Simulation summary

Ag2CrInO4 [No. 12] by PBEsol+U (remark: not the ground state) -> magnetization M 0.0 μB/atom
ordered Ga0.75Al0.25Sb [No. 38] by HSE06 -> ρ 5.170 g cm⁻³, average nearest-neighbour interatomic distance 2.660 Å, lattice constant a 4.351 Å, cell parameter along the b axis 8.695 Å, lattice constant c 12.28 Å, average distance from Ga to its 4 nearest neighbors 2.661 Å
Rh3Sn [No. 139], -3% biaxial strain parallel to (100) by r²SCAN+SOC -> mean density of states in a window of roughly ±0.2 eV centred on EF 1.272 states/eV per atom, mean Fermi speed 1.992 10⁵ m/s
Al5Zn [No. 187] by optB86b-vdW -> average volume per atom 16 Å^3/atom
V3Mo5 [No. 123] by r²SCAN+rVV10 (remark: doubtful: the average over energy may be far from the value at the Fermi level itself, and can even change the other way) -> mean density of states in a window of roughly ±0.2 eV centred on EF 0.545 states/eV per atom
GeCu2O4 [No. 15] by MACE-MPA-0+D3(BJ) (machine-learned potential) -> frequency of the lowest Γ-point optical mode (negative values denote imaginary frequencies) 102.2 cm-1
Rb2AuF [No. 63] by PET-MAD-S 1.6 (machine-learned potential) (remark: without LO-TO splitting) -> highest Γ-point phonon frequency 242 cm-1
MgV2Rh3 [No. 123] by r2SCAN -> c-axis resistivity scaling figure of merit (ρ0λ) 12.12 10⁻¹⁶ Ω m²
SrZn2Ge2 [No. 12] by r2SCAN -> lattice constant a 6.243 Å, cell parameter along the b axis 6.172 Å, lattice constant c 6.053 Å, ρ 5.971 g cm⁻³, average nearest-neighbour interatomic distance 2.693 Å, conventional unit-cell parameter β 119.9 °
In5As2Sb3 [Imm2] by r2SCAN -> lattice constant a 4.514 Å, cell parameter along the b axis 22.59 Å, lattice constant c 6.357 Å, ρ 5.581 g cm⁻³, average nearest-neighbour interatomic distance 2.719 Å, minimum first-shell distance around In 2.656 Å
Ga2Al2Te3SSe2 [No. 1] by HSE06 -> calculated energy gap 1.5 eV
CdSe [P3221] by HSE06+D3 (remark: doubtful) -> calculated energy gap 0.9 eV [lab value: CdSe (wurtzite, P63mc): band gap = 1.73 eV]
ordered Sc0.75In0.25N [No. 139] by PBEsol (remark: without LO-TO splitting) -> highest Γ-point phonon frequency 521 cm-1
Ag3VTe4 [No. 215], -1% biaxial strain parallel to (110) by PET-OMat-S (machine-learned potential) -> average volume per atom 34 Å^3/atom
Hf2TiPt9 [No. 164] by vdW-DF-C09 -> calculated energy gap 0.0 eV
MnRh [No. 221], +1.6% biaxial strain parallel to (110) by r2SCAN -> calculated energy gap 0.0 eV
CoNi3Al2 [P2/m] by HISS (remark: doubtful: it relaxed to a cell whose proportions differ from the given one's by over 8%) -> average volume per atom 12 Å^3/atom
LiAlGe [No. 216] by PET-MAD-S 1.6 (machine-learned potential) -> formation energy per atom -0.4 eV per atom
CsLuO2 [P63/mmc] by B3PW91 -> calculated minimum vertical band gap 4.732 eV
In3GaP3As [Pm], -2.25% biaxial strain in the (001) plane by PBEsol (remark: without LO-TO splitting) -> highest Γ-point phonon frequency 354 cm-1
TaMnS4 [P2/m] by LDA -> mean density of states in a window of roughly ±0.4 eV centred on EF 0.586 states/eV per atom, spin polarisation near the Fermi level -21.91 %, maximum spin magnetic moment on a single atom 2.666 μ_B
SrPdAs [No. 194] by LDA (VWN) -> mean density of states in a window of roughly ±0.2 eV centred on EF 0.731 states/eV per atom
Zn7S2Te5 [R3m] by PBEsol -> average volume per atom 25 Å^3/atom
ScZnGa5 [No. 123] by LDA -> average volume per atom 17 Å^3/atom